{"compound": "cobalt disilicide", "space_group": "Fm-3m, cubic", "system": "carbon atoms inserted at random interstitial positions, 12.1 per 100 lattice sites, begun on the site that a DFT search chose, begun with parallel moments", "method": "LDA on PBEsol geometries", "remark": "the interstitials may not be on their most stable site; many defects may have changed form on relaxing; some light atoms bonded to each other; not fully relaxed", "ΔE per interstitial when the relaxation is started instead from the site chosen by a machine-learned potential [eV]": 0.21, "energy difference per interstitial atom for the alternative start near sites of Co, those atoms displaced between the sites [eV]": 0.32}